| crystal | space group | system | theory | remark | result |
|---|---|---|---|---|---|
| clean m-HfO2(001) | - | surface O atom (bonded to 2 Hf, and to Al of the adsorbate; 0.1 Å above the adsorbate-free surface's top heavy atom) beside intact adsorbed AlMe2Cl, areal coverage of 0.95 per square nanometer | r2SCAN+rVV10 | the surface is metastable, as it has a lower form; a bond of the surface opens | length of the shortest oxygen–hafnium bond 2.03 Å; max. O-Hf bond distance 2.17 Å; d(O–Al_ads) 1.80 Å |
| vitreous Al3O3N | - | one Kr atom, most stable site in a single supercell, center 1.56 Å from the nearest unperturbed host atom, shortest guest–host distance d(Kr–O) = 2.78 Å | rev-vdW-DF2 on r2SCAN+rVV10 geometries | not checked against measurements; a learned potential made the glass; bonds of the glass change | solution energy (relative to the free gas, negative if bound) 2.27 eV |
| short-circuited W(110)/Hf0.5Zr0.5O2(001)/W(110) capacitor with a polar Pca2_1 film | - | t = 8 cation planes, ordered alloy, bcc W lattice-matched to the film by strain, abrupt single-domain model, P counted from cubic fluorite and pointing bottom to top, interstitial O between planes 7 and 8 (cation planes, from the bottom), one per 79 Å² of interface, uncharged cell | PBEsol with a finer k-mesh on r2SCAN+rVV10 geometries | not checked against measurements | uncorrected formation energy of the extra O referenced to O2 at 0 K -2.40 eV |
| bare GaN(10-10) surface | - | ordered monolayer of the amine C6H7N (R-NH2 → RNH2*, R = phenyl), packing density 3.04 molecules/nm², 1 per supercell | r2SCAN+rVV10 on rev-vdW-DF2 geometries | not checked against measurements; protons moved, so the layer isn't quite the equation's product | energy change per molecule on reaction of the gas with the uncoated surface (negative if energy is released) -2.92 eV |
| rutile TiO2 with 1 Dy_Ti and 1 H_i per 16-f.u. cell | - | lowest-energy configuration in the search, zero-stress geometry, symmetry P1, a ≤ b along the parent rutile axes | PBEsol | the same calculation in PBEsol on the r2SCAN+rVV10 structure missed its lab check; the rutile cell can't hold a distortion that may lower it | high-frequency dielectric constant along a 6.79; b-axis optical permittivity 6.80; optical-frequency dielectric constant for E ∥ c 7.97 |
| cubic diamond (C) | - | Ag on a lattice site (Ag_C), charge +2, spin 1/2, about C3v symmetry, nucleus: C with 4 C at 1.49 to 1.56 Å and 1 Ag at 2.53 Å, 1.49 Å from the atom with the most spin, mean of 3 alike | DD-PBE0 on HSE06 geometries | - | isotropic HFCC for ¹³C -18.8 MHz; anisotropic ¹³C HFC A_aniso (A∥ = A_iso + 2A_aniso) 1.72 MHz; net unpaired spin inside the atomic Voronoi polyhedron 0.005 electrons |
| CaF2 | Fm-3m | Ni migration by the vacancy mechanism, path: the lowest for long-range travel, on Ca's site, paired with a vacancy of Ca, charge -2 | r2SCAN | a rival form or path lies close; not checked against measurements | migration volume ΔV_m = ∂E_m/∂P 10.7 Å3 |
| bare RuO2(110) | - | ordered monolayer of the thiol C18H38S (R-SH → RS* + H*, R = octadecyl, H* on a surface anion), 5.1 molecules per nm², 2 per cell | r2SCAN+rVV10 on rev-vdW-DF2 geometries | not checked against measurements; r2SCAN+rVV10's magnetism here may be an artefact | WF of the uncoated surface 5.61 eV |
| indium gallium oxide (amorphous, 3 In per 1 Ga) | - | In atom (neighbours O at 2.11, 2.12, 2.14, 2.17, 2.21 and 2.57 Å; nearest metal In at 3.22 Å; 2.6 Å from the defect) at interstitial H (charge +1; as a hydroxyl; nearest metals Ga at 2.4 Å, In at 2.6 Å, In at 2.7 Å, In at 2.8 Å and In at 3.1 Å) | r2SCAN | such values missed their lab check, which had only other elements; a learned potential made the glass | ¹¹⁵In C_Q -144 MHz; asymmetry parameter of the nuclear quadrupole interaction 0.40 |
| Si_2O≡Si dangling bond near the Si(001)/HfSiO4 interface | - | 0.7 Å into the Si from interface 1, the upper (001) face of Si against HfSiO4, total charge 0, reaction: Si-H → H in one of that atom's back bonds | r2SCAN | one path at one site in one model; the end is hardly a minimum; only H's modes are counted, with one too many at the saddle; the same calculation in HSE06 missed its lab check | ZPE correction to the forward barrier (H) -0.030 eV; forward-barrier shift from zero-point motion with deuterium -0.021 eV; ZPE correction to the reverse activation energy (H) -0.008 eV; zero-point vibrational energy correction to the reverse activation barrier, deuterium isotope -0.005 eV; reaction-energy shift from zero-point motion for ¹H -0.023 eV; ZPE correction to ΔE_rxn with D in place of H -0.016 eV |
| BN | F-43m | Si-vacancy pair (Si_B–V_B), charge 0, spin 1, about Cs symmetry, nucleus: B with 4 N at 1.51 to 1.58 Å, 4.1 Å from the atom with the most spin, mean of 2 alike | HSE06 | - | net unpaired spin inside the atomic Voronoi polyhedron -0.002 electrons; atomic s spin population ρ_s (PAW sphere) -0.003 electrons; integrated p spin density inside the atomic PAW sphere -0.007 electrons |
| amorphous 3:1:2 indium-gallium-zinc oxide | - | O atom (bonded to 2 In, 1 Ga and 1 Zn; 2.76 Å from the defect) at an O vacancy with one H 2.8 Å away (charge -1; as H on metal; the missing O was bonded to 1 In, 1 Ga and 2 Zn; the metals nearest to the vacant site are Ga at 1.5 Å, In at 1.8 Å, Zn at 2.7 Å, Zn at 2.9 Å and Zn at 3.0 Å) | LAK on r2SCAN geometries | such values missed their lab check; a learned potential made the glass; it may ionize in a larger cell; metals trap two of the electrons, and in HSE06 such forms are almost never as stable as charge +1 | ¹⁷O NMR quadrupolar coupling parameter C_Q 3.09 MHz |
| SiO2 on (110)-oriented Si0.75Ge0.25 strained to match the silicon lattice | - | O atom (bonded to 2 Si at 1.61 to 1.62 Å with an angle of 153°; 2.5 Å from the defect's centre; 4.9 Å into the amorphous SiO2 from the other interface) at an O vacancy (charge 0; 5.5 Å into the amorphous SiO2 from the interface) in a stack | HSE06 | one small model of the interface | q_IAO(O) in the ground state -0.92 e |
| gaseous BMe2(NiPr2) | - | name: (diisopropylamino)dimethylborane | ωB97M-V//ωB97X-D3(BJ) | - | N 2p AO contribution to the ionized MO (vertical ionization) 63 %; C 2p AO contribution to the ionized MO (vertical ionization) 18 %; B 2p AO contribution to the ionized MO (vertical ionization) 11 %; H 1s AO contribution to the ionized MO (vertical ionization) 5 %; RMS radius of the orbital vacated by vertical ionization 1.7 Å |
| AlN (P63mc) with Se on 6.25% of the N sites (3.0×10²¹ cm⁻³) | - | periodic array of neutral dopants, at the undoped r2SCAN lattice, no spin-orbit coupling | HSE06 on r2SCAN geometries | not checked against measurements; the structure may be peculiar to so small a cell | mean energy of the majority-spin Se p level in the valence band (above the valence band edge) -0.30 eV; bottom of the majority-spin Se p level in the valence band (above the valence band edge) -0.53 eV; top of the majority-spin Se p level in the valence band (above the valence band edge) -0.17 eV; filling of the majority-spin Se p level in the valence band 100 %; share on Se of the majority-spin Se p level in the valence band 30 % |
| dissociation of adsorbed SiH3N(CH3)2 into adsorbed N(CH3)2 and SiH3 on the Ni/Si-terminated NiSi(111) surface bearing 6.9 Cl atoms per nm² | - | 1.16 nm² of surface per periodic cell | optB88-vdW//rev-vdW-DF2 | the same calculation in rev-vdW-DF2 missed its lab check on clean surfaces' barriers; the layer rearranges into a higher form than its reference, and a lower one may exist; only an estimate, as no saddle converged | forward activation barrier from the adsorbed reactant 1.51 eV; E_TS relative to the gas-phase reactant 0.70 eV |
| perovskite-type CaTiO3 in which neodymium replaces 6 of the calcium atoms and aluminum replaces 6 of the titanium atoms in 8 formula units | - | one SQS, stress-free, space group Pm, pseudocubic axes a ≤ b ≤ c, single domain at 0 K and fixed strain | LDA | the same calculation in r2SCAN+rVV10 missed its lab check; r2SCAN+rVV10 overestimates undoped CaTiO3's permittivity | average static permittivity ⟨ε_s⟩ 26.2; a-axis static dielectric constant 29.4; total (electronic + ionic) dielectric constant along b 24.8; static permittivity ε_c 24.2 |
| perovskite-type SrTiO3 in which calcium replaces 6 of the strontium atoms and zirconium replaces 6 of the titanium atoms in 8 formula units | - | one SQS supercell relaxed to zero stress, P1 symmetry, a_pc ≤ b_pc ≤ c_pc, monodomain, fixed-strain response at T = 0 K | LDA | not checked against measurements; the perovskite cell's tilts and polarity may come from its cation order; the cell is polar, so this may be a frozen ferroelectric's response; omits the quantum motion that keeps real SrTiO3 non-polar | large-signal permittivity along a over ±1 MV/cm 71.4; polarization change ΔP along a under 1 MV/cm applied in the dielectrically stiffer sense 5.38 μC/cm2; dielectric energy density under 1 MV/cm applied in the less polarizable sense along a 2.53 J/cm³; a-axis polarisation induced by a field of 1 MV/cm in the more polarisable sense 7.09 μC/cm2; energy storage density (ESD) at 1 MV/cm in the softer of the ±a directions 3.57 J/cm³ |
| polar orthorhombic (Pca21) ZrO2 with Al on 3.12% of the cation sites and V on 3.12% of the cation sites | - | stress-free, one quasi-random Zr30AlVO64 cell, lowest unconstrained path found for polarization reversal in 32 formula units | r2SCAN+rVV10 | - | transition-state cell volume normalised by the number of cation sites 33.86 Å3; calculated E_gap (at the transition state) 2.40 eV |
| amorphous 1:2:1 indium-gallium-zinc oxide | - | O atom (bonded to 2 Ga and 1 Zn; 3.67 Å from the defect) at an O vacancy with one H 3.9 Å away (charge -1; as H on metal; the missing O was bonded to 1 In, 2 Ga and 1 Zn; the metals nearest to the vacant site are Ga at 1.8 Å, In at 2.0 Å, In at 2.2 Å, Zn at 2.5 Å and In at 3.2 Å) | r2SCAN | such values missed their lab check; a learned potential made the glass; the structure isn't a minimum in HSE06; metals trap two of the electrons, and in HSE06 such forms are almost never as stable as charge +1 | ¹⁷O NMR quadrupolar coupling parameter C_Q 4.65 MHz; asymmetry parameter of the nuclear quadrupole interaction 0.78 |
| CH3CH2CH2* → CH3CHCH2* + H*, Al/Cu-terminated η2-CuAl(001), axes b < c < a | - | - | harmonic transition-state theory on RPBE//rev-vdW-DF2 | - | log10(k_f/s⁻¹) at 200 °C 0.8; log10(k_f/s⁻¹) at 300 °C 2.9; log10(k_f/s⁻¹) at 400 °C 4.4; log10 of the reverse rate coefficient in s⁻¹ per surface site at 300 °C, for unit coverages of the reacting species 5.7 |
| pristine copper (111) substrate | - | Mo atom (in F5Mo; bonded to 5 F, and to Cu of the surface) of the adsorbed product of the step MoF6 → MoF5* + F*, areal coverage of 1.14 per square nanometer | r2SCAN ΔSCF on r2SCAN+rVV10 geometries | not checked against measurements; may be in another magnetic state; the product may have lower forms; less sure for a transition metal in a compound | shift in Mo 3d5/2 core ionisation energy (binding energy plus adsorbate-free surface work function) relative to molybdenum attached to 6 F in MoF6 gas -9.95 eV; initial-state Mo 3d5/2 binding energy shift (vs. Mo bound to 6 F in gaseous MoF6, work function of the adsorbate-free surface added) -3.97 eV; final-state (FS) term of the Mo 3d5/2 CLS (ref. Mo bound to 6 F in MoF6 gas, adsorbate-free surface WF added) -5.98 eV |
| indium gallium oxide (amorphous, 1 In per 1 Ga) | - | O atom (bonded to 1 In and 2 Ga; 2.39 Å from the defect) at interstitial H (charge +1; as a hydroxyl; nearest metals In at 2.5 Å, Ga at 2.5 Å, Ga at 2.7 Å, Ga at 3.1 Å and Ga at 3.1 Å) | r2SCAN | such values missed their lab check; a learned potential made the glass; includes a lasting rearrangement of the glass | ¹⁷O NMR quadrupolar coupling parameter C_Q 3.59 MHz; asymmetry parameter of the nuclear quadrupole interaction 0.85 |
| Hf0.5Zr0.5O2(001) thin-film capacitor (polar Pca2_1 phase) with TaC(001) electrodes at zero bias (short circuit) | - | NaCl-type TaC strained onto a cation-ordered film of 8 cation planes, sharp-interface monodomain model, polarization relative to the cubic CaF₂-type structure | RPBE on r2SCAN+rVV10 geometries | not checked against measurements; the electrode is strained by up to 5.3% | out-of-plane electric field E_film (negative if opposed to the polarization P) -8.0 MV/cm |
| pristine platinum (111) substrate | - | surface Pt atom (bonded to 9 Pt, and to Si of the adsorbate; 0.2 Å above the adsorbate-free surface's top heavy atom) beside reacted SiMe3(NHSiMe3) (split into C5H16NSi2 (on Pt) and CH3 (on Pt)), areal coverage of 0.94 per square nanometer | r2SCAN on r2SCAN+rVV10 geometries | other products may be lower | ground-state Bader charge of Pt -0.57 e; net Bader charge of the core-ionized platinum atom, core-hole charge included -0.45 e |
| F-terminated m-HfO2(-111) (18.3 F nm⁻²) | - | reaction Hf(OH)2* + F* + H2O(g) → Hf(OH)3* + HF(g) at a top Hf atom (originally bonded to 6 F; already out on the surface, 6.3 Å from its lattice site), with surface reconstruction, 1.31 nm² surface cell | ωB97M-V//r2SCAN+rVV10 | not checked against measurements; includes a rearrangement of the surface; the surface has many rebuilt forms, and lower ones may exist; the surface is metastable, as it has a lower form | reaction energy of the ligand's uptake -0.08 eV |
| Sn-substituted Hf0.5Zr0.5O2 (monoclinic, P21/c) with a Sn cation fraction of 6.25% | - | lattice-matched to the polar phase's (111) plane under +2% biaxial strain, own minimum-energy orientation, cation disorder from a single Hf15Zr15Sn2O64 SQS | HSE06 on r2SCAN+rVV10 geometries | not checked against measurements | shift of the highest occupied level from its position in the polar Pca2_1 film, using anion alignment -0.15 eV; conduction-band-minimum shift from the polar Pca21 film's value, anion-aligned -0.10 eV |
| GaAs(110), with one OH on each top Ga and one H on each top As | - | band of the bend of OH bonded to Ga (the lower in wavenumber of 2 such; 2 modes per cell) at the reacting site after the step O-H* + MoO2Cl2 → O-MoO2Cl* + HCl, 1.4 nm² cell | PBEsol | not checked against measurements; the product may have lower forms | infrared intensity per cell for polarization perpendicular to the surface 120 km/mol |
| Zn on Hf's site near the interface of amorphous HfO2 on amorphous InGaZn4O7 | - | 1.0 Å into the amorphous HfO2 from interface 2, at a site bonded to 7 O | HISS | one site in one model; a metastable level in HSE06; includes a wider rearrangement of the stack; involves a charge at which the stack's own anions bond to each other; not converged with the cell's size; the same calculation in HSE06 missed its lab check | trap energy E_T − E_V for the +2/+1 transition, with respect to the a-InGaZn4O7 valence band 2.27 eV |
| splitting of adsorbed MoO2Br2 into adsorbed MoO2Br and one Br adatom on the Si-terminated (112) face of tetragonal MoSi2 precovered with bromine at an areal density of 6.5 atoms/nm² | - | 1.24 nm² of surface per periodic cell | harmonic transition-state theory on RPBE//rev-vdW-DF2 | the surface itself rearranges; it may split as it lands; the layer has a lower arrangement that the search missed; no saddle, and the path may rise further; may be too fast, as any rise to the separated fragments isn't counted; the reactant is unbound in this method, so this means little | log10(k_f/s⁻¹) at 200 °C 5.3; log10(k_f/s⁻¹) at 300 °C 6.6; log10(k_f/s⁻¹) at 400 °C 7.5 |
| clean monoclinic WO3(001) | - | ordered monolayer of the phosphonic acid C7H9O3P (R-PO(OH)2 → RPO3H* + H*, R = benzyl, H* on a surface anion), packing density 1.84 molecules/nm², 1 per supercell | rev-vdW-DF2 | not checked against measurements; protons moved, so the layer isn't quite the equation's product | energy change per molecule on reaction of the gas with the uncoated surface (negative if energy is released) -2.25 eV; monolayer formation energy per unit area from the uncoated surface and the gas (negative if favourable) -4.2 eV/nm² |
| normal Ge-Ge bond near the interface between nitrided GeO2 and Ge(001) | - | 1.1 Å into the Ge from interface 2, total charge 0, reaction: among the atoms of Ge-Ge + NH3, a step that breaks Ge-N, Ge-Ge and N-H and forms Ge-H, Ge-H, Ge-O and Ge-N | r2SCAN | one path at one site in one model; a more direct path may be much lower; an end point may not be fully relaxed; more than one step, with one saddle converged; the path dips below its start; not checked against measurements | forward energy barrier 1.69 eV |